Calculated properties

According to r2SCAN, one excess Bi atom in organosilicate low-k dielectric (SiCOH) with 1/4 of bridges as CH$_2$ (E$_F$ halfway between the valence and conduction band edges) (remark: not checked against measurements; the glass is a bond-switching model) has an energetically favored charge state of 0.00 e.

According to HSE06 on r2SCAN geometries, Al on Si's site at the Lomer edge dislocation in Si (elemental silicon) (Fd-3m, cubic) (Burgers vector 1/2⟨110⟩, line along ⟨110⟩, glide plane (001), core structure: 5/7 ring, one defect per 15.4 Å of line) (remark: not checked against measurements; the crystal between the cell's cores is strongly sheared) has a stable q (core site, E$_F$ − E$_V$ = E$_g$/2) of -1 e and a ground-state charge of the defect in bulk material away from the dislocation, E$_F$ at the middle of the band gap of -1 e.